crystal	symmetry	case	functional	result
CoTi₂Te₄	C2/m	-	BEEF-vdW	density of electronic states g(E) within roughly 0.2 eV on either side of the Fermi level 0.801 states/eV per atom
V4Mo	R-3m	-	DFT (PBEsol)	density of electronic states g(E) within roughly 0.2 eV on either side of the Fermi level 1.352 states/eV per atom
HfTiV₂N₄	Pmm2	under uniaxial strain of +1.6% in the [001] direction	DFT (PBEsol)	density of electronic states g(E) within roughly 0.2 eV on either side of the Fermi level 0.608 states/eV per atom; strain-induced change in total energy 3.027 meV atom⁻¹; uniaxial normal stress (compression negative) 6.591 GPa
Sr₂Ga₂Bi	Cmmm	ε_biax = +3% in the (001) plane, all other strains zero	MS0	density of electronic states g(E) within roughly 0.2 eV on either side of the Fermi level 0.555 states/eV per atom
PtSe	R-3m	-	rVV10	density of electronic states g(E) within roughly 0.2 eV on either side of the Fermi level 0.582 states/eV per atom; average vF 6.103 10⁵ m/s; Hill-averaged shear modulus GH 25.82 GPa; aggregate Young's modulus Y (VRH) 68.60 GPa; elastic stiffness coefficient c11 133.6 GPa; elastic stiffness coefficient c12 66.64 GPa
TiCuGa₂	Cmcm	-	DFT (r2SCAN)	density of electronic states g(E) within roughly 0.2 eV on either side of the Fermi level 0.592 states/eV per atom; Hill-averaged shear modulus GH 54.20 GPa; aggregate Young's modulus Y (VRH) 142.3 GPa; Poisson's ratio from the Hill-averaged bulk and shear moduli 0.312; polycrystalline longitudinal elastic wave velocity vl 5.291 km s⁻¹; polycrystalline transverse sound velocity 2.764 km s⁻¹
La₄CoBiSb	Amm2	under uniaxial strain of +1.5% in the [100] direction	hybrid DFT (HSE06)	density of electronic states g(E) within roughly 0.2 eV on either side of the Fermi level 0.520 states/eV per atom; strain-induced change in total energy 1.772 meV atom⁻¹; uniaxial normal stress (compression negative) 1.189 GPa
MoPt₄Ni₃	I4/mmm	-	DFT (r2SCAN)	density of electronic states g(E) within roughly 0.2 eV on either side of the Fermi level 1.284 states/eV per atom